crystal & case & theory & remark & result \\
\hline
initially bare rutile TiO2(110), after adsorbing 7.8 HF per nm² & 1.15 nm² cell & r2SCAN+rVV10 & a rebuilt layer, which a real surface needn't reach; from a provisional projection; sensitive to the slab's thickness & ⟨ICOHP⟩ of F–Ti bonds, added F bound to 1 Ti -4.41 eV; mean ICOBI per F–Ti bond, added F with 1 Ti neighbors 0.58 \\
amorphous In-Ga-Zn-O (In:Ga:Zn = 1:1:4) & O atom (neighbours Ga at 1.81 Å (which has 4 O), Ga at 1.87 Å (4 O), Zn at 1.99 Å (4 O); 3.89 Å from the defect) at interstitial H (charge -1; as H on metal; nearest metals Zn at 1.6 Å, Zn at 1.7 Å, Zn at 2.9 Å, Ga at 3.2 Å and In at 3.5 Å) & LAK ΔSCF on r2SCAN geometries & not checked against measurements; a learned potential made the glass; usually not the lowest form at this charge; includes a lasting rearrangement of the glass; without the cell's charged background, about 0.2 eV higher per unit of positive charge & ΔE_B(O 1s) with respect to the pristine-film O average 0.86 eV \\
ligand redistribution NbCl5(g) + Al(C2H5)3(g) → Nb(C2H5)Cl4(g) + Al(C2H5)2Cl(g) & - & ωB97M-V//ωB97X-D3(BJ) & not checked against measurements & ΔH of reaction at 298 K -77.6 kJ mol⁻¹; reaction Gibbs free energy (T = 100 °C, p = 1 bar) -81.8 kJ mol⁻¹; reaction Gibbs free energy (T = 200 °C, p = 1 bar) -83.3 kJ mol⁻¹; reaction Gibbs free energy (T = 300 °C, p = 1 bar) -84.9 kJ mol⁻¹; reaction Gibbs free energy (T = 400 °C, p = 1 bar) -86.5 kJ mol⁻¹ \\
gas-phase reaction SnH3(NHtBu) → SnH3 + NHtBu & - & PBE0-D3(BJ) & - & d(Sn-N) to the leaving ligand in the reactant 2.032 angstrom; summed Wiberg-Mayer bond order to the departing ligand 0.86; relaxed force constant of the dissociating bond 262 N/m; total Bader charge of the departing ligand in the reactant complex -0.53 e; D_e (frozen fragment geometries) 287 kJ mol⁻¹ \\